Calculated properties

crystal & space group & case & functional & calculated band gap [eV] & measured \\
\hline
ZnGeN2 & I-42d & +1% biaxial strain in the (001) plane & GLLB-SC & 2.7 & unstrained ZnGeN2 (orthorhombic, Pna21): band gap = 3.3 eV (direct) \\
Sc$_2$AsTe & P6$_3$/mmc, no. 194 & -3% biaxial strain parallel to (0001) & HSE06 hybrid DFT & 0.0 & - \\
Sc3ZnC & Pm-3m & - & AM05 & 0.0 & - \\
Y$_2$TaNbSi$_2$ & P$\bar{4}$m2, no. 115 & - & PBEsol+DMFT & 0.0 & - \\